## gaseous CHFCl2, name: dichlorofluoromethane
binary-encounter-Bethe (BEB) theory on G0W0 levels//ωB97X-D3(BJ) results
remark: not checked against measurements
electron energy at the peak of the ionization cross section: 80 eV

## gaseous AlMe(Me-amd), name: (N,N'-dimethylacetamidinato)(methyl)aluminium
binary-encounter-Bethe (BEB) theory on G0W0 levels//ωB97X-D3(BJ) results
remark: not checked against measurements
electron energy at the peak of the ionization cross section: 69 eV